Computed values

crystal, space group, system, functional, remark, result
ferroelectric orthorhombic hafnium(IV) oxide, -, "Zr–Y complex (ZrHf–YHf), charge 0, spin 1/2, about C1 symmetry, nucleus: O with 3 Hf at 2.05 to 2.15 Å, 2.7 Å from the atom with the most spin", HSE06, the electron may be partly the host's own, ¹⁷O isotropic hyperfine coupling constant -5.50 MHz; A_dip(¹⁷O) (A∥ = A_iso + 2A_dip) -6.55 MHz; ¹⁷O quadrupole coupling constant 1.12 MHz; ηQ 0.62; ∫(ρ↑ − ρ↓) dV over the atom's Voronoi cell 0.036 electrons; spin-up minus spin-down s occupation in the atom's PAW sphere 0.001 electrons
cubic trimolybdenum silicide, Pm3̄n, "He interstitial (Heᵢ), p(He) = 1 bar, compound formation neglected", r²SCAN, not checked against measurements, log10 of the helium solubility (atoms per host atom) at 100 °C -82.7; log10 of the helium solubility (atoms per host atom) at 400 °C -48.6; log10 of the helium solubility (atoms per host atom) at 800 °C -32.7
theta-aluminum(III) oxide, -, "N–Mg complex (NO–MgAl), charge +1, spin 1/2, on the O site with 3 Al at a mean 1.83 Å and the Al site with 6 O at a mean 1.93 Å, about C1 symmetry, nucleus: O with 1 N at 1.38 Å and 2 Al at 1.86 to 2.23 Å, 1.38 Å from the atom with the most spin", HSE06, -, ¹⁷O isotropic hyperfine coupling constant -22.8 MHz; A_dip(¹⁷O) (A∥ = A_iso + 2A_dip) -36.0 MHz; ¹⁷O quadrupole coupling constant -11.8 MHz; ηQ 0.18; ∫(ρ↑ − ρ↓) dV over the atom's Voronoi cell 0.192 electrons; spin-up minus spin-down s occupation in the atom's PAW sphere 0.004 electrons
YAl3N4, Cm, "vanadium (V, which isn't a vacancy) on Al's site, an ordered alloy, on the 2a site with 4 N neighbours at a mean 1.95 Å", r²SCAN with HSE06 band edges, less sure for a partly filled d or f shell; a charge may not be stable; the host's gap may be too narrow; this method missed its lab check, trap level Et − Ev (0/-) 3.61 eV; trap depth Ec − Et (0/-) 0.10 eV
dissociation of adsorbed Al(CH₃)₃ into adsorbed Al(CH₃)₂ and CH₃ on Al-terminated RuAl(100) with 5.6 preadsorbed Cl atoms per nm², -, in-plane cell area 1.07 nm², optB88-vdW//rev-vdW-DF2, this method puts whole depositions too far uphill; the search may have missed a lower arrangement of the layer, reaction energy with each species adsorbed separately -0.22 eV
cobalt substituted for scandium at the symmetrical Σ11 (113)[11̄0] tilt boundary in Al₃Sc with the L1_2 structure, -, solute coverage of one atom per 1.11 nm², r²SCAN, not checked against measurements, "E_seg,min (from a substitutional site in bulk Al₃Sc, negative if bound) -1.11 eV"
monoclinic diarsenic triselenide, P2₁/c, "Bi substituting for Se (BiSe), 4e Wyckoff site, 2 As neighbours, mean distance 2.45 Å", HSE06, not checked against measurements, zero-phonon energy for hole capture at a centre of charge -1 1.16 eV; relaxation energy for hole capture in charge state -1 0.14 eV; mean energy of the phonons coupled to hole capture by a centre of charge -1 21 meV; Huang–Rhys factor (lower bound) for hole capture in the -1 charge state 6.5; classical activation barrier to radiationless hole capture at a centre of charge -1 1.93 eV; vertical emission energy for radiative hole capture by the -1 state 1.02 eV
InGaZnO₄ (amorphous), -, "reaction Zn-O + HBr → Zn-Br + H-O of one molecule with one Zn-O bond, at one 2.05 Å bond chosen for a low-lying TS, where the attacked Zn has 4 O neighbors and the leaving O has 2 Ga and 2 Zn, at 99°, 113° and 126° to the bond", r²SCAN+rVV10, this method missed its lab check on reaction energies; a learned potential made the glass; other bonds change too; the search is unsure in glasses with a metal; the molecule falls apart with no barrier, "ΔG of reaction at 25 °C, 1 bar per gas 0.43 eV; ΔG of reaction at 400 °C, 1 bar per gas 1.02 eV; ΔG of reaction at 900 °C, 1 bar per gas 1.79 eV"
amorphous Ga-Zn oxide (Ga:Zn = 5:1), -, "O atom (neighbours Ga at 1.82 Å (which has 4 O), Ga at 1.91 Å (4 O), Ga at 2.06 Å (6 O); 2.67 Å from the defect) at an O vacancy (charge 0; the missing O was bonded to 3 Ga; nearest metals Ga at 1.6 Å, Ga at 1.6 Å, Ga at 2.3 Å, Ga at 3.3 Å and Ga at 3.7 Å), 1 eV broadening, energy scale calibrated to ZnO's measured peak", r²SCAN with half a core hole, such values missed their lab check; a learned potential made the glass, O K-edge onset energy (σ = 0.25 Mb) 532.54 eV; intensity-weighted mean energy of the O K-edge absorption (528–548 eV) 539.01 eV; O K-edge XAS peak position (1st of 3 peaks) 534.1 eV; position of the 2nd of 3 oxygen K-edge absorption peaks 536.7 eV; energy of the 3rd of 3 absorption maxima at the oxygen K edge 541.3 eV
gas-phase adduct of AlH(CH₃)(OH) with H₂O preceding protonolysis to AlH(OH)₂ and CH₄, -, total electron spin 0, ωB97X-D3(BJ), -, scissile Al–C bond distance 1.95 Å; Mayer bond order of the Al–C bond broken in the reaction 1.06; scissile H–O bond distance 0.98 Å; Mayer bond order of the H–O bond broken in the reaction 0.93; Al-O internuclear distance for the bond formed in going from reactants to products 2.02 Å; MBO of the Al–O bond that forms in the reaction 0.46
a-Ga₂O₃, -, "O atom (neighbours Ga at 1.82 Å (which has 5 O), Ga at 1.92 Å (5 O), Ga at 1.98 Å (5 O); 2.2 Å from the defect) at an O vacancy (charge 0; the missing O was bonded to 3 Ga; nearest metals Ga at 1.4 Å, Ga at 1.5 Å, Ga at 2.8 Å, Ga at 3.2 Å and Ga at 3.3 Å)", r²SCAN with half a core hole, such values missed their lab check; a learned potential made the glass, O K-edge absorption onset shift relative to the same atom without the defect 0.02 eV; E_centroid(with defect) − E_centroid(without defect) for the same atom's O K-edge absorption -0.58 eV
N-terminated rock-salt TaN(111) / CsCl-type RuAl(110) junction, -, "lower crystal first, 12:8 ratio of surface cells, max. strain 2.2%, 8° between close-packed directions of adjacent crystals", RPBE, the same calculation in r2SCAN missed its lab check; an idealized interface; a layer is distorted or partly rebuilt; counted to the lower form of the bare face, RuAl-on-TaN work of adhesion 1.62 J/m^2
tetragonal tantalum trialuminide, I4/mmm, "TiAl3-type (D022) structure, pulled in tension along [001] under a constant hydrostatic pressure of 8 GPa, other stresses allowed to relax, with stress and strain zeroed at the pressurized state", r²SCAN, past the first instability in r2SCAN, [100] lateral strain at a longitudinal tensile strain of 32.5% -2.7 %
bixbyite diindium trioxide, -, "Zn–Zn complex (ZnIn–ZnIn), charge -1, spin 1/2, on the In site with 6 O at a mean 2.18 Å and the In site with 6 O at a mean 2.19 Å, about C1 symmetry, nucleus: Zn with 5 O at 2.05 to 2.16 Å, part of the defect, 2.58 Å from the atom with the most spin", HSE06, this charge is never the stable one, eQV_zz/h (⁶⁷Zn) 17.4 MHz; ηQ 0.21; ∫(ρ↑ − ρ↓) dV over the atom's Voronoi cell 0.004 electrons; spin-up minus spin-down s occupation in the atom's PAW sphere -0.003 electrons; p contribution to the site's PAW-sphere spin magnetisation -0.003 electrons; d-projected spin magnetization within the atom's PAW sphere 0.010 electrons
H-covered diamond(111), -, "reaction SiH3(g) + H* → SiH4(g) (abstraction by a radical) at a surface C atom, 0.88 nm² cell", transition-state theory on r²SCAN+rVV10, this method missed its lab check on barriers, log10 of the rate in s⁻¹ per unoccupied site for gas-phase reactant at 1 Torr crossing the barrier at 700 °C 2.6; log10 of the rate in s⁻¹ per unoccupied site for gas-phase reactant at 1 Torr crossing the barrier at 900 °C 3.0; log10 of the rate in s⁻¹ per unoccupied site for gas-phase reactant at 1 Torr crossing the barrier at 1100 °C 3.4
non-polar orthorhombic (Pbcn) HfO2 with Ba on 3.12% of the cation sites and Mo on 3.12% of the cation sites, -, "stress-free, one quasi-random Hf30BaMoO64 cell", r²SCAN+rVV10, -, O effective coordination number 2.8; average bond distance of O to its bonded neighbors 2.071 Å
wurtzite-type GaN with zinc substituted on 12.5% and tin on 12.5% of the cation sites, -, "zero external stress, single Ga₃₆Zn₆Sn₆N₄₈ SQS cell, lowest-lying free (unconstrained) switching path found, 48-f.u. cell", HSE06 on r²SCAN+rVV10 geometries, -, theoretical energy band gap (at the transition state) 1.61 eV
amorphous In-Ga-Zn oxide (In:Ga:Zn = 10:1:1), -, "In atom (bonded to 5 O; 3.95 Å from the defect) at an O vacancy (charge +2; the missing O was bonded to 3 In and 1 Zn; nearest metals In at 2.0 Å, Zn at 2.2 Å, In at 2.2 Å, In at 2.9 Å and Zn at 3.1 Å)", r²SCAN, "not checked against measurements; a learned potential made the glass; includes a lasting rearrangement of the glass; without the cell's charged background, about 0.2 eV higher per unit of positive charge; with the core hole its sign may differ", "ΔEB(In 1s, initial state) with respect to the pristine-film In average 0.19 eV; initial-state In 1s core-level binding energy shift relative to the same atom in the defect-free structure 0.04 eV"
oxidative attack of H₂O₂ on the Si–Ge bond of the SiH₂(GeH₃)–GeH₃ cluster model of SiGe in water, -, "4 additional explicit waters, etchant concentration 1 mol L⁻¹, via a stepwise oxidation mechanism, not the lowest route located", ωB97M-V/C-PCM//B3LYP-D4, this method missed its lab check; ωB97M-V's barriers for Ge and SiGe are far above those from measured etch rates, Gibbs free energy of activation ΔG‡ at 25 °C for the greatest climb from the reactants or any previously reached minimum 143.6 kJ mol⁻¹
indium monophosphide, -, "H–B complex (Hᵢ–B(In)), charge 0, spin 1/2, about C3v symmetry, nucleus: In with 4 P at 2.56 to 2.57 Å, 10.76 Å from the atom with the most spin, mean of 3 alike", PBEsol on HSE06 geometries, this charge is never the stable one, ∫(ρ↑ − ρ↓) dV over the atom's Voronoi cell 0.002 electrons
elemental ruthenium, P6₃/mmc, "ordered alloy with Ti substituting for 1 of 16 Ru atoms, Ru₁₅Ti (P6̄m2), uncharged cell, stretched in the [0001] direction with all other strains free to relax", r²SCAN, "run without spin, though a magnetic state lies lower at the highest stress", strain perpendicular to both the pulling direction and [21̄1̄0] at 15% axial extension -2.8 %
(0001)-oriented wurtzite Al₀.₆₇Sc₀.₃₃N between short-circuited titanium-terminated TiN(111) electrodes, -, "8 cation planes thick, ordered alloy with zigzag chains of the rarer cation, rock-salt TiN strained to fit the film, abrupt single-domain model, polarized from bottom to top, with one added H atom in the layer of cation plane 2 from the bottom, one per 55 Å², neutral cell", r²SCAN+rVV10, not checked against measurements; the electrode is strained by up to 5.6%, "d(H–Sc) from the added H to the nearest Sc, relaxed 2.64 Å; d(H–N) from the added H to the nearest N, relaxed 1.03 Å; d(H–Al) from the added H to the nearest Al, relaxed 2.06 Å"
orthorhombic nickel monosilicide, Pnma, "Nb impurity, chemical-potential range limited by precipitation of the pure elements or by vacancies forming spontaneously, without other compounds as competing phases", RPBE on r²SCAN geometries, not checked against measurements; this route is in doubt, "equilibrium activation energy for diffusion by the interstitial mechanism, relative to its most stable site (Ni-rich limit) 3.70 eV; equilibrium activation energy for diffusion by the interstitial mechanism, relative to its most stable site (Si-rich limit) 3.79 eV"
bare Al(111), -, "Cl atom (bonded to Mo) of intact adsorbed MoCl5, coverage 0.91 per nm²", PBEsol ΔSCF on r²SCAN+rVV10 geometries, "its lab check passed, but had no case like this; may be in another magnetic state; a charge-transfer final state, so the main line may lie higher", "Cl 2p3/2 binding energy (referenced to the Fermi level, calibrated to one measured line) 196.91 eV"
gallium monoarsenide, F4̄3m, "ordered alloy with Ge substituting for 1 of 8 Ga atoms, F4̄3m Ga₇GeAs₈ cell, zero net charge, (111)[112̄] shear deformation with all other strains free to relax", r²SCAN, -, strain perpendicular to the slip plane at a shear strain of 21% 0.6 %; strain perpendicular to the slip plane at a shear strain of 24.5% 0.4 %; strain perpendicular to the slip plane at a shear strain of 28% 0.2 %; strain perpendicular to the slip plane at a shear strain of 31.5% -0.2 %; strain perpendicular to the slip plane at a shear strain of 35% -0.5 %; strain perpendicular to the slip plane at a shear strain of 38.5% -0.9 %
cubic copper, Fm3̄m, "randomly distributed Zn_Cu substitutional defects, N_defects/N_sites = 25.0/100", PBEsol, -, "electronic density of states at the Fermi energy, N(EF) 0.30 states/(eV atom)"
hexagonal aluminium nitride, P6₃mc, "V replacing Al at an edge-type threading dislocation with an a-type Burgers vector, Burgers vector 1/3⟨11-20⟩, line along [0001], glide plane (1-100), core structure: 4 ring, one defect per 10.0 Å of line", HSE06 on r²SCAN geometries, "the same calculation in r2SCAN missed its lab check in Si; the clean core has a lower form, which was corrected for", "Eb to the dislocation (q = 0, Eb > 0 attractive) 1.41 eV; Eb to the dislocation (q = +2, Eb > 0 attractive) 1.22 eV; Eb to the dislocation (q = +1, Eb > 0 attractive) 1.01 eV; Eb to the dislocation (q = -1, Eb > 0 attractive) 2.69 eV"
vacuum-separated Hf₀.₅Zr₀.₅O₂ (001) slab containing 4 cation planes and constructed from the non-centrosymmetric orthorhombic structure (space group Pca2_1), -, "polarization along c, alternating Hf and Zr planes, 1×2 supercell, 1 O²⁻ moved from the negative to the positive surface per 53 Å² cell", r²SCAN+rVV10, not checked against measurements; it may have no barrier to the lower form; only metastable, "(d_1,2 − d_bulk)/d_bulk for cation planes numbered from the +P face 1.1 %; (d_2,3 − d_bulk)/d_bulk for cation planes numbered from the +P face -0.9 %"
gaseous Zn(NEt2), -, name: (diethylamido)zinc, binary-encounter-Bethe (BEB) theory on G0W0 levels//ωB97X-D3(BJ), not checked against measurements, incident electron energy at maximum ionization cross section 76 eV
amorphous In-Ga-O with In:Ga = 1:5, -, "Ga atom (bonded to 4 O at 1.85 to 1.89 Å), defect-free, melt-quenched sample 4", LAK on r²SCAN geometries, "such values missed their lab check; a learned potential made the glass; the sign means little, as η is near 1", gallium-71 quadrupolar coupling C_Q -12.2 MHz
amorphous Ga-Zn-O with Ga:Zn = 2:1, -, "Ga atom (bonded to 4 O; 3.96 Å from the defect) at an O vacancy (charge +2; the missing O was bonded to 2 Ga and 1 Zn; nearest metals Ga at 2.3 Å, Zn at 2.3 Å, Ga at 2.4 Å, Ga at 3.1 Å and Ga at 3.4 Å)", LAK on r²SCAN geometries, such values missed their lab check; a learned potential made the glass, gallium-71 quadrupolar coupling C_Q -11.5 MHz
α-quartz silicon(IV) oxide, -, "P–C complex (PSi–CO), net magnetization 1 μB (q = 0), 0 μB (q = -1)", DD-r²SCAN, "such barriers missed their lab check, and real ones can be far lower", classical electron capture barrier at charge 0 from the configuration coordinate diagram 1.13 eV; electron capture barrier from Marcus theory (initial charge state 0) 1.04 eV